{"compound": "monoclinic GaIn3Sb3As", "space_group": "Pm", "method": "PET-MAD-S 1.6 (machine-learned potential)", "volume [Å³/atom]": 33.4}
{"compound": "SrMg8Zn4", "space_group": "I4/mmm", "method": "GGA-PBEsol", "density of states within about 0.4 eV of the Fermi level [states/eV per atom]": 0.404}
{"compound": "ZrMo2Se4Te2", "system": "neutral Mo vacancy (next to 5 Se and 1 Te) in a sheet, 27-atom cell", "method": "HSE", "remark": "doubtful", "work function [eV]": 5.08}
{"compound": "cubic cerium mononitride (CeN)", "space_group": "Fm-3m", "system": "neutral Li in an interstitial position, 32 atoms per supercell", "method": "OFR2", "density of states within about 0.4 eV of the Fermi level [states/eV per atom]": 1.252}
{"compound": "orthorhombic Ga2Co3Ge2", "space_group": "Immm", "system": "Rh-on-Co substitution (8-fold site), 16.7% Rh doping", "method": "r²SCAN", "density of states within about 0.4 eV of the Fermi level [states/eV per atom]": 0.389, "spin polarisation near the Fermi level [%]": -5.38, "net spin moment of the cell [μB]": 3.067, "largest spin moment on one atom [μB]": 0.819}
{"compound": "rhombohedral Cr2MnGeS6", "space_group": "R3", "method": "PBEsol+DMFT", "largest lasting moment of a d shell in the paramagnet [μB]": 4.624, "largest instantaneous moment of a d shell [μB]": 4.666}
{"compound": "tetragonal Zn2Hg2MgSe5 (1 0 0)", "space_group": "I-4m2", "system": "film 4.2 angstroms in thickness", "method": "r²SCAN+D4", "surface energy [J/m2]": 0.36}
{"compound": "monoclinic Bi2InAu3", "space_group": "C2/m", "system": "Zn-on-In substitution, 1/6 substitution", "method": "r²SCAN", "remark": "doubtful", "density of states within about 0.4 eV of the Fermi level [states/eV per atom]": 0.312}